Computed values

We ran HSE06 on r²SCAN geometries on an O atom (bonded to 1 In, 1 Ga and 1 Zn at 1.83 to 2.08 Å) in a-InGaZnO₄ (cooling rate 3 K/ps) (pristine, quenched model 7) (remark: such values missed their lab check; a learned potential made the glass) and found that its quadrupole coupling C_Q of ¹⁷O is 6.01 MHz.